DFT results

With DFT-r2SCAN, we obtain for rock-salt SnP in Fm-3m (-4.5% uniaxial strain along [001]) (remark: without LO-TO splitting) a maximum zone-center phonon frequency (no LO-TO splitting) of 251 1/cm.
With rigid-ion Morse (force field), we obtain for ZrTiO4 in P2/c (+1% biaxial strain in the (010) plane) a strain-induced change in total energy of 1.799 meV per atom and a mean in-plane stress σ∥ (positive = tensile) of 2.262 GPa.
With MACE-MPA-0 (machine-learned potential), we obtain for Ba4Ti3O10 in Cmce (+1.2% uniaxial strain along [010]) a strain-induced change in total energy of 1.063 meV per atom and a uniaxial stress σ (positive in tension) of 1.948 GPa.
Calculations on LaCrSeO6 in P-31c with DFT-r2SCAN yield a maximum spin magnetic moment on a single atom of 2.800 Bohr magnetons.